Computed values

With r2SCAN, we obtain for Zr<sub>5</sub>CuPb<sub>3</sub> (P6<sub>3</sub>/mcm) a formation energy per atom of -0.4 eV per atom.
With r2SCAN, we obtain for Mo<sub>2</sub>Ga<sub>2</sub>C (P-3m1) a mass density of 8.00 g/cc, a cohesive energy of the solid of 4.89 eV per atom and a density of states at the Fermi level of 0.74 per eV per atom.
Calculations on Tl3AsO4 (P63) with r2SCAN+rVV10 yield an atomic volume of 20 Å³ per atom.
Calculations on the (011) surface of Dy3Cu4Sn4 (Immm) with RPBE yield a DFT-RPBE adsorption energy E<sub>ad</sub> of molecularly adsorbed NH<sub>3</sub> of -0.87 eV.
With r2SCAN, we obtain for the (001) surface of MgAl2S4 (Imma) (remark: may be polar) a surface energy of 0.8 J/m².
Calculations on the (110) surface of Os3Ge7 (Im-3m) with r2SCAN yield a surface energy of 1.3 J/m².
With RPBE, we obtain for the (110) surface of PbPo (Fm-3m) (remark: relaxed again to a volume 8% larger than its try's) an E<sub>ads</sub>(O) from RPBE of 1.91 eV, a RPBE E<sub>ad</sub>(CO) of -0.02 eV and a RPBE adsorption energy of O relative to that of CO of 1.93 eV.
With r2SCAN, we obtain for Ca2AuZn (Amm2) a calculated band gap of 0.0 eV.
Calculations on Ti<sub>5</sub>Al<sub>2</sub>C<sub>3</sub> (0001) (R-3m) with PET-MAD yield an E<sub>ads</sub>(H<sub>2</sub>O, molecular) (MLIP energies and geometries) of -0.96 eV.
In experiments on Pd3Pb (Pm-3m), the density is 13.32 g/cm³ (zvyagintsevite). With r2SCAN, we obtain for zvyagintsevite (Pd<sub>3</sub>Pb) a mass density of 12.96 g/cc, a decomposition energy (negative if stable) of -64 meV per atom, a cohesive energy of the solid of 4.10 eV per atom and a density of states at the Fermi level of 0.17 per eV per atom.
With r2SCAN, we obtain for ScNb3O9 (C2/c) a magnetic moment of 0.0 μB per atom.
Calculations on CoGa3 (P42/mnm) with r2SCAN yield a lowest formation energy of an A<sub>B</sub> + B<sub>A</sub> antisite defect pair of 2.31 eV.